First-principles data

| formula | space group | theory | result |
|---|---|---|---|
| orthorhombic Al6Pd | Cmcm | r²SCAN | states at the Fermi level per eV per atom of its element (Pd 4d) 0.21; states at the Fermi level per eV per atom of its element (Al 3p) 0.24 |
| tetragonal Rh3VTi4 | I4/mmm | r²SCAN | states at the Fermi level per eV per atom of its element (Ti 3d) 0.28; states at the Fermi level per eV per atom of its element (V 3d) 0.75; states at the Fermi level per eV per atom of its element (Rh 4d) 0.21 |
| monoclinic Ni4Zr3Y2 | P21/c | r²SCAN | states at the Fermi level per eV per atom of its element (Y 4d) 0.77; states at the Fermi level per eV per atom of its element (Zr 4d) 1.07; states at the Fermi level per eV per atom of its element (Ni 3d) 0.35 |
| NbMoC | Fdd2 | r²SCAN | states at the Fermi level per eV per atom of its element (Nb 4d) 0.55; states at the Fermi level per eV per atom of its element (Mo 4d) 0.70; states at the Fermi level per eV per atom of its element (C 2p) 0.069 |
| tetragonal SnZn2BaSi | I4mm | r²SCAN | states at the Fermi level per eV per atom of its element (Ba 5d) 0.16; states at the Fermi level per eV per atom of its element (Zn 3d) 0.007; states at the Fermi level per eV per atom of its element (Sn 5s) 0.012; states at the Fermi level per eV per atom of its element (Sn 5p) 0.25; states at the Fermi level per eV per atom of its element (Si 3p) 0.21 |
| tetragonal VTl4Se4 | I-42m | r2SCAN+rVV10 | states at the Fermi level per eV per atom of its element (Tl 6s) 0.026; states at the Fermi level per eV per atom of its element (Tl 6p) 0.044; states at the Fermi level per eV per atom of its element (V 3d) 1.22; states at the Fermi level per eV per atom of its element (Se 4p) 0.17 |
| Na2Cu2UTe4 | C2/m | r2SCAN+rVV10 | states at the Fermi level per eV per atom of its element (Cu 3d) 0.048; states at the Fermi level per eV per atom of its element (U 6d) 0.075; states at the Fermi level per eV per atom of its element (U 5f) 1.51; states at the Fermi level per eV per atom of its element (Te 5s) 0.003; states at the Fermi level per eV per atom of its element (Te 5p) 0.14 |
| RhTaO4 | Cmmm | r²SCAN | states at the Fermi level per eV per atom of its element (Rh 4d) 0.12; states at the Fermi level per eV per atom of its element (Ta 5d) 0.024; states at the Fermi level per eV per atom of its element (O 2p) 0.020 |
| tetragonal Pd12VTe3 | P4/mmm | r²SCAN | states at the Fermi level per eV per atom of its element (V 3d) 1.51; states at the Fermi level per eV per atom of its element (Pd 4d) 0.75; states at the Fermi level per eV per atom of its element (Te 5s) 0.063; states at the Fermi level per eV per atom of its element (Te 5p) 1.04 |
| monoclinic Ir2Ni | Cm | r²SCAN | states at the Fermi level per eV per atom of its element (Ni 3d) 1.29; states at the Fermi level per eV per atom of its element (Ir 5d) 0.88 |
| Sc2HfNi4Si4 | Immm | r²SCAN | states at the Fermi level per eV per atom of its element (Sc 3d) 0.55; states at the Fermi level per eV per atom of its element (Hf 5d) 0.94; states at the Fermi level per eV per atom of its element (Ni 3d) 0.69; states at the Fermi level per eV per atom of its element (Si 3p) 0.30 |
| HfTaCN | R3m | r²SCAN | states at the Fermi level per eV per atom of its element (Hf 5d) 0.27; states at the Fermi level per eV per atom of its element (Ta 5d) 0.61; states at the Fermi level per eV per atom of its element (C 2p) 0.095; states at the Fermi level per eV per atom of its element (N 2p) 0.13 |
| La2Pd3Si | Pmm2 | r²SCAN | states at the Fermi level per eV per atom of its element (La 5d) 0.60; states at the Fermi level per eV per atom of its element (La 4f) 0.086; states at the Fermi level per eV per atom of its element (Pd 4d) 0.18; states at the Fermi level per eV per atom of its element (Si 3p) 0.74 |
| orthorhombic Au3Cu2Pd3 | Pmmm | r²SCAN | states at the Fermi level per eV per atom of its element (Pd 4d) 0.42; states at the Fermi level per eV per atom of its element (Cu 3d) 0.15; states at the Fermi level per eV per atom of its element (Au 5d) 0.10 |
| monoclinic Ag2La6O | P21/c | r²SCAN | states at the Fermi level per eV per atom of its element (La 5d) 0.97; states at the Fermi level per eV per atom of its element (La 4f) 0.097; states at the Fermi level per eV per atom of its element (Ag 4d) 0.055; states at the Fermi level per eV per atom of its element (O 2p) 0.046 |
| tetragonal MnHf2Si2 | P4/mbm | r²SCAN | states at the Fermi level per eV per atom of its element (Hf 5d) 0.54; states at the Fermi level per eV per atom of its element (Mn 3d) 0.68; states at the Fermi level per eV per atom of its element (Si 3p) 0.084 |
| rhombohedral Al6ZnAg12 | R-3 | r²SCAN | states at the Fermi level per eV per atom of its element (Ag 4d) 0.043; states at the Fermi level per eV per atom of its element (Zn 3d) 0.002; states at the Fermi level per eV per atom of its element (Al 3p) 0.32 |
| tetragonal Ag3Pd4Sc | I4/mmm | r²SCAN | states at the Fermi level per eV per atom of its element (Sc 3d) 0.31; states at the Fermi level per eV per atom of its element (Pd 4d) 0.18; states at the Fermi level per eV per atom of its element (Ag 4d) 0.088 |
| tetragonal Ga2Ru2BaC | P4/mmm | r²SCAN | states at the Fermi level per eV per atom of its element (Ba 5d) 0.22; states at the Fermi level per eV per atom of its element (Ru 4d) 0.29; states at the Fermi level per eV per atom of its element (Ga 4s) 0.028; states at the Fermi level per eV per atom of its element (Ga 4p) 0.24; states at the Fermi level per eV per atom of its element (C 2p) 0.097 |
| hexagonal BiAu2Sr2P | P-6m2 | r2SCAN+rVV10 | states at the Fermi level per eV per atom of its element (Sr 4d) 0.026; states at the Fermi level per eV per atom of its element (Au 5d) 0.015; states at the Fermi level per eV per atom of its element (Bi 6s) 0.00; states at the Fermi level per eV per atom of its element (Bi 6p) 0.074; states at the Fermi level per eV per atom of its element (P 3p) 0.048 |
| ErPtIn | P-62m | r²SCAN | states at the Fermi level per eV per atom of its element (Er 5d) 0.98; states at the Fermi level per eV per atom of its element (Pt 5d) 0.24; states at the Fermi level per eV per atom of its element (In 5s) 0.025; states at the Fermi level per eV per atom of its element (In 5p) 0.79 |
| rhombohedral Al3Pt4Zr | R-3m | r²SCAN | states at the Fermi level per eV per atom of its element (Zr 4d) 0.79; states at the Fermi level per eV per atom of its element (Pt 5d) 0.20; states at the Fermi level per eV per atom of its element (Al 3p) 0.17 |
| Y4ScZn5 | P4/mmm | r²SCAN | states at the Fermi level per eV per atom of its element (Y 4d) 1.43; states at the Fermi level per eV per atom of its element (Sc 3d) 1.34; states at the Fermi level per eV per atom of its element (Zn 3d) 0.023 |
| FeNi2Cu | Pmmm | r²SCAN | states at the Fermi level per eV per atom of its element (Fe 3d) 0.62; states at the Fermi level per eV per atom of its element (Ni 3d) 0.44; states at the Fermi level per eV per atom of its element (Cu 3d) 0.14 |